Ca2Cu2SbAs [P-6m2] was studied in r2SCAN meta-GGA, where its average volume per atom equals 22 Å3/atom.
Within r2SCAN meta-GGA, NiIrGa2 [P4/mmm] is found to have a C_abs/V of a small sphere in water (400–700 nm) of 18 μm²/μm³ and a C_abs/V of a small sphere in water (700–1350 nm) of 6.0 μm²/μm³.
Within r2SCAN meta-GGA, Lu3Mn3Ga2Si [P-62m] is found to have a net magnetic moment μ of 0.0 μB/atom.
Within r2SCAN meta-GGA, Cu3Ge [Pm-3m] is found to have an occupation n_3d per Cu atom of 9.7, a centre of gravity of the occupied Cu 3d states with respect to the Fermi energy of -3.43 eV, an occupation n_4s per Ge atom of 1.6, a centre of gravity of the occupied Ge 4s states with respect to the Fermi energy of -9.09 eV, an occupation n_4p per Ge atom of 3.4 and a centre of gravity of the occupied Ge 4p states with respect to the Fermi energy of -4.29 eV.
Within r2SCAN meta-GGA, La2Zn3Sn [Fmmm] is found to have an electric field gradient V_zz at Sn of -3.32 ×10²¹ V/m² and a quadrupole asymmetry parameter for tin of 0.25.
Within r2SCAN meta-GGA, Tb3Ga2 [I4/mcm] is found to have a formation energy from the elements of -0.6 eV/atom.
Within r2SCAN meta-GGA, ScRu6Ga5 [Immm] is found to have a mean Bader atomic volume of scandium of 9.2 Å³, a mean Bader atomic volume of ruthenium of 16.8 Å³ and a mean Bader atomic volume of gallium of 11.4 Å³.
ScTa6Cl18 [R-3] was studied in r2SCAN meta-GGA, where its electric field gradient V_zz at Sc equals -0.32 ×10²¹ V/m², its quadrupole asymmetry parameter for scandium equals 0.00, its absolute value of eQV_zz/h at the scandium nucleus equals 1.71 MHz, its highest nuclear quadrupole resonance frequency of scandium equals 0.366 MHz, its electric field gradient V_zz at Ta equals -13.4 ×10²¹ V/m² and its quadrupole asymmetry parameter for tantalum equals 0.03.
Sc6Ir2O [P21/c] was studied in r2SCAN meta-GGA, where its formation energy from the elements equals -1.3 eV/atom.
Li4PdIrO6 [C2] was studied in r2SCAN meta-GGA, where its theoretical band gap E_g equals 0.3 eV.
NaHSe2 [P1] was studied in r2SCAN meta-GGA, where its conduction-band density-of-states effective mass equals 2.8 m_e, its effective DOS N_c (T = 300 K) equals 1.2e+20 cm^-3, its energy difference between the first and second conduction bands equals 0.03 eV, its hole effective mass m_h* equals 0.68 m_e, its density of states effective mass of holes equals 2.5 m_e and its effective DOS N_v (T = 300 K) equals 9.8e+19 cm^-3.
Within r²SCAN+rVV10, cubic Rb2S is found to have a VB1–VB2 splitting of 0.00 eV.